Within DFT-PBEsol, KAl2F7 (Cmmm) is found to have an average volume per atom of 11.2 Å3/atom.
Within r2SCAN+D3(BJ), ScSBr (C2/m) is found to have an average volume per atom of 27.9 Å3/atom.
ordered GaSe₀.₅S₀.₅ (P3m1) (uniaxial [1-100] strain of +1.5%) was studied in rVV10, where its average volume per atom equals 24.1 Å3/atom.
Within DFT-PBEsol, LuNbO4 (C2/m) is found to have an average volume per atom of 14.6 Å3/atom.
Within DFT-r2SCAN, MgAgSe₂O₆ (C2/m) (uniaxial [100] strain of +1.2%) is found to have an average volume per atom of 14.8 Å3/atom.
Within MACE-MPA-0 (machine-learned potential), ordered Sc₀.₅Al₀.₅YN₂ (P2/m) is found to have an average volume per atom of 12.4 Å3/atom.
TaAg2 (Cmcm) was studied in SevenNet-0 (machine-learned potential), where its average volume per atom equals 18.0 Å3/atom.
ordered In₀.₂₅Ga₀.₅Al₀.₂₅As (Pmm2) (+0.8% (100) biaxial strain) was studied in SOGGA, where its average volume per atom equals 24.1 Å3/atom.
Ti₄RuPd (P4/mmm) (-2% (001) biaxial strain) was studied in DFT-r2SCAN, where its average volume per atom equals 15.2 Å3/atom.
TaFeIrAl (F-43m) was studied in DFT-PBEsol, where its average volume per atom equals 13.9 Å3/atom.
Within N12, NiTaO₄ (I-4m2) is found to have an average volume per atom of 11.4 Å3/atom.
Within SevenNet-0 (machine-learned potential), TiNiSi₄ (P4/mmm) (-1.6% (100) biaxial strain) is found to have an average volume per atom of 15.0 Å3/atom.